Computed values

Ba₂B₁₀O₁₇ (P-1); r2SCAN; distance to the next valence band: 0.01 eV
pyrochlore Tb₂Sn₂O₇; r2SCAN; distance to the next valence band: 0.00 eV
CsF4 (P21/c); r2SCAN; distance to the next valence band: 0.00 eV
LiIn₂GaF₆ (Fm-3m); r2SCAN; distance to the next valence band: 0.12 eV
RbScSe₂ (P6₃/mmc); r2SCAN+rVV10; distance to the next valence band: 0.00 eV
KSrBeCl₅ (C2/c); r2SCAN+rVV10; distance to the next valence band: 0.00 eV
Cs₃Li₂I₅ (Imm2); r2SCAN+rVV10; distance to the next valence band: 0.23 eV
C₈H₄Cu₂IN₅ (C2/c); r2SCAN+rVV10; distance to the next valence band: 0.00 eV
Pb₂PtO₄ (Pbam); r2SCAN; distance to the next valence band: 0.00 eV
AlGeTe3 (P-31m); r2SCAN+rVV10; distance to the next valence band: 0.00 eV
Li₄TlSbO₆ (C2); r2SCAN; distance to the next valence band: 0.04 eV
Be2SnSiAs4 (I-4); r2SCAN; distance to the next valence band: 0.00 eV
Fr₂KScCl₆ (Fm-3m); r2SCAN+rVV10; distance to the next valence band: 0.00 eV
C₁₁H₁₃NO₂ (C2); r2SCAN+rVV10; distance to the next valence band: 0.14 eV
LaYO₃ (C2); r2SCAN; distance to the next valence band: 0.02 eV
SrYAuTeSe₂ (Cmcm); r2SCAN+rVV10; distance to the next valence band: 0.10 eV